Task: estimate the r2SCAN+rVV10 result for BaAuSb [P63/mmc].
Answer: Re εr at 633 nm wavelength 16 and imaginary part of the dielectric function at 633 nm 24

Task: estimate the r2SCAN result for Sc5As4S [Immm].
Answer: Re εr at 633 nm wavelength 10 and imaginary part of the dielectric function at 633 nm 10

Q: What does r2SCAN give for Sr2Pd4Sn3Bi [P-4m2]?
A: The Re εr at 633 nm wavelength is -9.3 and the imaginary part of the dielectric function at 633 nm is 8.8.

Q: What does r2SCAN give for PuZn2P2 [P-3m1]?
A: The Re εr at 633 nm wavelength is 11 and the imaginary part of the dielectric function at 633 nm is 5.5.